Calculated properties

HSE06 predicts that the Ca_{Al}–Zr_{Al} pair in 2H-aluminum nitride (charge -1, spin 1/2, about Cs symmetry, nucleus: N with 3 Al at 1.88 Å and 1 Zr at 2.15 Å, 2.15 Å from the atom with the most spin) has a ¹⁴N isotropic hyperfine coupling constant of -1.40 MHz, a ¹⁴N dipolar HFCC A_dip (A∥ = A_iso + 2A_dip) of 1.86 MHz, a quadrupolar coupling constant C_Q for nitrogen-14 of -0.79 MHz, an electric field gradient asymmetry parameter of 0.56, a spin density integrated over the atom's Voronoi cell of 0.051 electrons and a N_p↑ − N_p↓ in the atom's PAW sphere of 0.011 electrons.
LAK with a full core hole on r2SCAN geometries predicts that an O atom (neighbours Ga at 1.86 Å (which has 5 O), Ga at 1.86 Å (3 O), Ga at 2.16 Å (5 O); 3.13 Å from the defect) at an O vacancy (charge 0; the missing O was bonded to 1 In and 2 Ga; nearest metals Ga at 1.4 Å, Ga at 1.5 Å, In at 2.3 Å, In at 3.3 Å and In at 3.7 Å) in a-InGaZnO4 obtained at a quenching rate of 270 K ps⁻¹ (remark: such values missed their lab check; a learned potential made the glass; includes a lasting rearrangement of the glass) has an O K-edge absorption onset shift relative to the same atom without the defect of -0.05 eV and an O K-edge absorption centroid shift relative to the same atom without the defect of 0.07 eV.
r2SCAN predicts that the v_{O}–v_{O} pair in quartz (silica) [P3221] (spin-polarized, total moment 1 μB at charge state +3 and 0 μB at charge state +2, not the lowest-energy structure but a metastable one at charge state +2) (remark: one charge is never the lowest (negative U); an unsure charge correction) has a ΔQ (+3/+2) of 10.75 amu^½ Å and a ΔR_max between charge states +3 and +2 of 1.74 angstrom.
PBEsol gives a 2-atom Pd cluster adsorbed on H-passivated Si(100)-2×1, one H bonded to every dimer atom (putative ground state, reactive adsorption included) (remark: the same calculation in r2SCAN+rVV10 missed its lab check; an atom lies within the surface; it reacts with the surface, and a lower structure may well be missing) a per-atom dissociation energy of the supported cluster into isolated adatoms of -0.11 eV, an energy per atom relative to the bulk metal of 0.20 eV and an E_b = (E_slab + n E_atom − E_cluster/slab)/n of 4.24 eV.